* reactant complex of the gas-phase protolysis Sc(MeCp)3 + HCOOH → Sc(HCOO)(MeCp)2 + MeCpH, singlet; MeCpH: 1-methylcyclopentadiene: ωB97X-D3(BJ) r_H–C (bond formed during the reaction) 1.83 angstrom, bond order (Mayer) of the H–C bond formed on going from reactants to products 0.17
* β-Ga2O3 (C2/m), Be on Ga's site next to a vacancy of Ga, charge -1, spin 1/2, on the Ga site with 4 O at a mean 1.84 Å and the Ga site with 6 O at a mean 2.00 Å, about C1 symmetry, nucleus: O with 1 O at 1.30 Å and 1 Ga at 2.20 Å, with the most spin: r2SCAN on HSE06 geometries (remark: this charge is never the stable one; the ground state is unsure) electric quadrupole interaction constant eQV_zz/h of O-17 15.1 MHz, ∫(ρ↑ − ρ↓) dV over the atom's Voronoi cell 0.497 electrons
* bare Rh(111), Br atom (bonded to Si) of intact adsorbed SiBr4, coverage 1.01 per nm²: r2SCAN+rVV10 (remark: at best metastable, as a reacted form is lower) bond distance R(Br–Si) 2.20 angstrom, height above the topmost non-hydrogen atom of the adsorbate-free surface 5.7 angstrom
* I-covered Al(100) at a coverage of 3.1 I atoms/nm², starting from the clean surface, 1.27 nm² cell: r2SCAN+rVV10 (remark: a rebuilt layer, which a real surface needn't reach; from a provisional projection) average ICOHP of the intact Al–Al back bonds before surface modification, for a lifted surface Al that binds 1 added I -2.57 eV, modified-surface mean ICOHP for the intact backbonds to Al at a lifted surface Al atom that binds 1 of the introduced I atoms -2.95 eV